crystal & space group & theory & ΔE(VB1–VB2) [eV] \\
\hline
monoclinic C₂H₂N₄O₃ & No. 14 & r2SCAN+rVV10 & 0.00 \\
cubic Cl6 Li1 Rb2 Sc1 & No. 225 & r2SCAN+rVV10 & 0.00 \\
monoclinic Ba2 Nb6 O21 Te2 & No. 12 & r2SCAN meta-GGA & 0.01 \\
orthorhombic O7 Sb1 Tb3 & No. 63 & r2SCAN meta-GGA & 0.09 \\
tetragonal Se1 Zn1 & No. 136 & r2SCAN meta-GGA & 0.00 \\
cubic Cs2 I6 Na1 Rh1 & No. 225 & r2SCAN+rVV10 & 0.00 \\
monoclinic La1 Na1 O6 Se2 & No. 14 & r2SCAN meta-GGA & 0.03 \\
monoclinic Ge1 Li4 O6 Pb1 & No. 5 & r2SCAN meta-GGA & 0.03 \\
orthorhombic Ge2 Sr1 & No. 62 & r2SCAN meta-GGA & 0.09 \\
C8H6CrO3 & P21/c & r2SCAN+rVV10 & 0.00 \\
monoclinic Cl6 Cs1 Ta1 & No. 15 & r2SCAN+rVV10 & 0.00 \\
FrCuMgSe2 & Cmme & r2SCAN+rVV10 & 0.11 \\